{"formula": "WNi2Pt", "sg": "I-4m2", "xc": "DFT (r2SCAN)", "elastic constant (C11) [GPa]": 362, "elastic constant (C12) [GPa]": 265, "elastic constant (C13) [GPa]": 226, "elastic constant (C33) [GPa]": 430, "elastic constant (C44) [GPa]": 143, "elastic constant (C66) [GPa]": 166}
{"formula": "Mo₅B₂P", "sg": "#140", "xc": "DFT (r2SCAN)", "elastic constant (C11) [GPa]": 489, "elastic constant (C12) [GPa]": 181, "elastic constant (C13) [GPa]": 226, "elastic constant (C33) [GPa]": 381, "elastic constant (C44) [GPa]": 143, "elastic constant (C66) [GPa]": 141}
{"formula": "ZnV₃O₇", "sg": "#2", "xc": "r²SCAN+U", "elastic constant (C11) [GPa]": 104, "elastic constant (C12) [GPa]": 85.8, "elastic constant (C13) [GPa]": 67.3, "elastic constant (C22) [GPa]": 177, "elastic constant (C23) [GPa]": 64.7, "elastic constant (C33) [GPa]": 195}
{"formula": "Sc₅PtGa₄", "sg": "#123", "xc": "DFT (r2SCAN)", "elastic constant (C11) [GPa]": 123, "elastic constant (C12) [GPa]": 84.9, "elastic constant (C13) [GPa]": 79.5, "elastic constant (C33) [GPa]": 113, "elastic constant (C44) [GPa]": 69.4, "elastic constant (C66) [GPa]": 70.6}
{"formula": "V₆Fe₇", "sg": "#166", "xc": "DFT (r2SCAN)", "elastic constant (C11) [GPa]": 302, "elastic constant (C12) [GPa]": 95.5, "elastic constant (C13) [GPa]": 74.7, "elastic constant (C33) [GPa]": 308, "elastic constant (C44) [GPa]": 69.5, "elastic constant (C14) [GPa]": 18.7}
{"formula": "Ta2Nb5Al", "sg": "I4/mmm", "xc": "DFT (r2SCAN)", "elastic constant (C11) [GPa]": 251, "elastic constant (C12) [GPa]": 134, "elastic constant (C13) [GPa]": 141, "elastic constant (C33) [GPa]": 222, "elastic constant (C44) [GPa]": 45.2, "elastic constant (C66) [GPa]": 36.4}
{"formula": "Fe₄Al", "sg": "#87", "xc": "DFT (r2SCAN)", "remark": "elastically unstable", "elastic constant (C11) [GPa]": 204, "elastic constant (C12) [GPa]": 148, "elastic constant (C13) [GPa]": 104, "elastic constant (C33) [GPa]": 233, "elastic constant (C44) [GPa]": 70.0, "elastic constant (C66) [GPa]": 93.5}
{"formula": "Sr₂ScMoO₆", "sg": "#14", "xc": "r²SCAN+U", "elastic constant (C11) [GPa]": 256, "elastic constant (C12) [GPa]": 115, "elastic constant (C13) [GPa]": 121, "elastic constant (C22) [GPa]": 254, "elastic constant (C23) [GPa]": 96.0, "elastic constant (C33) [GPa]": 272}
{"formula": "CaZn10In", "sg": "Pmmm", "xc": "DFT (r2SCAN)", "elastic constant (C44) [GPa]": 11.5, "elastic constant (C55) [GPa]": 27.6, "elastic constant (C66) [GPa]": 22.7}
{"formula": "V3CoRh2", "sg": "Cmmm", "xc": "DFT (r2SCAN)", "elastic constant (C44) [GPa]": 112, "elastic constant (C55) [GPa]": 125, "elastic constant (C66) [GPa]": 127}
{"formula": "Li₂Ba₂CeO₅", "sg": "#12", "xc": "DFT (r2SCAN)", "elastic constant (C46) [GPa]": 5.6}
{"formula": "TiNiAl", "sg": "#189", "xc": "DFT (r2SCAN)", "elastic constant (C11) [GPa]": 263, "elastic constant (C12) [GPa]": 89.3, "elastic constant (C13) [GPa]": 133, "elastic constant (C33) [GPa]": 180, "elastic constant (C44) [GPa]": 115}
{"formula": "NbV₂Ge₆", "sg": "#21", "xc": "DFT (r2SCAN)", "elastic constant (C44) [GPa]": 108, "elastic constant (C55) [GPa]": 108, "elastic constant (C66) [GPa]": 108}
{"formula": "In₄AsSe₃", "sg": "#139", "xc": "r²SCAN+rVV10", "elastic constant (C11) [GPa]": 115, "elastic constant (C12) [GPa]": 42.2, "elastic constant (C13) [GPa]": 42.1, "elastic constant (C33) [GPa]": 108, "elastic constant (C44) [GPa]": 23.4, "elastic constant (C66) [GPa]": 24.5}
{"formula": "Y₃PSe₂", "sg": "#71", "xc": "DFT (r2SCAN)", "elastic constant (C11) [GPa]": 148, "elastic constant (C12) [GPa]": 26.0, "elastic constant (C13) [GPa]": 72.2, "elastic constant (C22) [GPa]": 214, "elastic constant (C23) [GPa]": 29.7, "elastic constant (C33) [GPa]": 137}
{"formula": "Er2WO6", "sg": "P2/c", "xc": "DFT (r2SCAN)", "elastic constant (C44) [GPa]": 91.5, "elastic constant (C55) [GPa]": 96.9, "elastic constant (C66) [GPa]": 66.3, "elastic constant (C15) [GPa]": -6.2, "elastic constant (C25) [GPa]": -11.3, "elastic constant (C35) [GPa]": -26.9}
{"formula": "Pd₃InP", "sg": "#1", "xc": "DFT (r2SCAN)", "elastic constant (C45) [GPa]": 0.6, "elastic constant (C46) [GPa]": 3.7, "elastic constant (C56) [GPa]": -1.6}
{"formula": "Ti₅Sn", "sg": "#65", "xc": "DFT (r2SCAN)", "elastic constant (C44) [GPa]": 76.3, "elastic constant (C55) [GPa]": 116, "elastic constant (C66) [GPa]": 74.3}
{"formula": "Sr3Co2RhO9", "sg": "C2", "xc": "r²SCAN+U", "elastic constant (C11) [GPa]": 245, "elastic constant (C12) [GPa]": 102, "elastic constant (C13) [GPa]": 81.5, "elastic constant (C22) [GPa]": 246, "elastic constant (C23) [GPa]": 97.0, "elastic constant (C33) [GPa]": 248}
{"formula": "Y₄IrSe₃", "sg": "#65", "xc": "DFT (r2SCAN)", "elastic constant (C44) [GPa]": 32.3, "elastic constant (C55) [GPa]": 61.9, "elastic constant (C66) [GPa]": 37.0}
{"formula": "Sr₉Sn₃N₂", "sg": "#164", "xc": "DFT (r2SCAN)", "elastic constant (C11) [GPa]": 71.0, "elastic constant (C12) [GPa]": 18.9, "elastic constant (C13) [GPa]": 14.0, "elastic constant (C33) [GPa]": 74.8, "elastic constant (C44) [GPa]": 21.0, "elastic constant (C14) [GPa]": -5.6}
{"formula": "alpha-AgVO₃", "sg": "#15", "xc": "DFT (r2SCAN)", "elastic constant (C11) [GPa]": 49.7, "elastic constant (C12) [GPa]": 33.7, "elastic constant (C13) [GPa]": 46.6, "elastic constant (C22) [GPa]": 38.5, "elastic constant (C23) [GPa]": 34.3, "elastic constant (C33) [GPa]": 110}
{"formula": "Ba2Ni2Sn2N", "sg": "C2/m", "xc": "DFT (r2SCAN)", "elastic constant (C46) [GPa]": 4.6}
{"formula": "VW₂Al", "sg": "#40", "xc": "DFT (r2SCAN)", "elastic constant (C11) [GPa]": 481, "elastic constant (C12) [GPa]": 123, "elastic constant (C13) [GPa]": 119, "elastic constant (C22) [GPa]": 407, "elastic constant (C23) [GPa]": 180, "elastic constant (C33) [GPa]": 405}
{"formula": "CaYPdPt", "sg": "#38", "xc": "DFT (r2SCAN)", "elastic constant (C44) [GPa]": 25.4, "elastic constant (C55) [GPa]": 40.2, "elastic constant (C66) [GPa]": 43.2}
{"formula": "V₅Cr", "sg": "#65", "xc": "DFT (r2SCAN)", "elastic constant (C11) [GPa]": 188, "elastic constant (C12) [GPa]": 143, "elastic constant (C13) [GPa]": 158, "elastic constant (C22) [GPa]": 283, "elastic constant (C23) [GPa]": 107, "elastic constant (C33) [GPa]": 202}
{"formula": "Hf₂Cr₂C₃", "sg": "#12", "xc": "DFT (r2SCAN)", "elastic constant (C44) [GPa]": 145, "elastic constant (C55) [GPa]": 125, "elastic constant (C66) [GPa]": 184, "elastic constant (C15) [GPa]": 5.7, "elastic constant (C25) [GPa]": -42.5, "elastic constant (C35) [GPa]": 11.2}
{"formula": "Mg₃MoPd₁₂", "sg": "#123", "xc": "DFT (r2SCAN)", "elastic constant (C11) [GPa]": 205, "elastic constant (C12) [GPa]": 145, "elastic constant (C13) [GPa]": 130, "elastic constant (C33) [GPa]": 199, "elastic constant (C44) [GPa]": 80.8, "elastic constant (C66) [GPa]": 90.3}
{"formula": "CaFe₂(PO₄)₂(OH)", "sg": "#55", "xc": "r²SCAN+U", "elastic constant (C11) [GPa]": 159, "elastic constant (C12) [GPa]": 75.6, "elastic constant (C13) [GPa]": 53.1, "elastic constant (C22) [GPa]": 209, "elastic constant (C23) [GPa]": 78.1, "elastic constant (C33) [GPa]": 214}
{"formula": "La₃Mg₄Si₄", "sg": "#71", "xc": "DFT (r2SCAN)", "elastic constant (C11) [GPa]": 105, "elastic constant (C12) [GPa]": 25.6, "elastic constant (C13) [GPa]": 38.3, "elastic constant (C22) [GPa]": 141, "elastic constant (C23) [GPa]": 41.0, "elastic constant (C33) [GPa]": 126}
{"formula": "Sc₆NiPt₅", "sg": "#65", "xc": "DFT (r2SCAN)", "elastic constant (C44) [GPa]": 52.8, "elastic constant (C55) [GPa]": 54.8, "elastic constant (C66) [GPa]": 34.0}
{"formula": "Zr₂Rh₃Ir₃", "sg": "#47", "xc": "DFT (r2SCAN)", "elastic constant (C44) [GPa]": 179, "elastic constant (C55) [GPa]": 179, "elastic constant (C66) [GPa]": 185}